BeCN2 (I-4m2), -2% uniaxial strain along [001] by PBEsol => strain energy per atom 4.675 meV atom⁻¹, σ (uniaxial, tension positive) -7.673 GPa
orthorhombic BaCu (Cmcm, orthorhombic), at the lattice parameters of BaZn by optB88-vdW => calculated bandgap 0.00 eV
Sr2PbSnO (P4/mmm) by LDA => ΔEf -1.35 eV per atom
rhombohedral HfTeH2 (R3m, rhombohedral) by mBEEF => ΔEf -0.49 eV per atom
Cs3SbS3 (R3m) by PET-MAD-S 1.6+D3(BJ) (machine-learned potential) => frequency of the lowest Γ-point optical mode (negative values denote imaginary frequencies) 43.10 cm-1
InGaTe2 (P3m1) by r2SCAN+D3(BJ) => density 5.518 g/cm³, mean distance to the closest neighbouring atom 2.683 Å, lattice parameter along the a axis 4.188 Å, lattice parameter c 17.42 Å, Te-site bond length averaged over the 3 nearest neighbours 2.759 Å
monoclinic HgBeZn2S2Se2 (P2, monoclinic), under +3% shear between [001] and [010] by HSE06 => frequency of the lowest Γ-point optical mode (negative values denote imaginary frequencies) 49.90 cm-1
trigonal HfZrTiTe6 (P3m1, trigonal) by optPBE-vdW => DOS near EF (about ±0.2 eV) 0.395 states/eV per atom
trigonal Hf3C2N (P-3m1, trigonal) by LDA => ΔEf -1.48 eV per atom
monoclinic CuAl5 (C2/m, monoclinic) by HSE06 => calculated bandgap 0.00 eV
trigonal Cs2SnH6 (P-3m1, trigonal) by RPA@r2SCAN => ΔEf -0.08 eV per atom
Mn5Fe (P-62m) by MEAM (force field) (remark: without LO-TO splitting) => highest-frequency Γ mode without LO–TO splitting 238 cm-1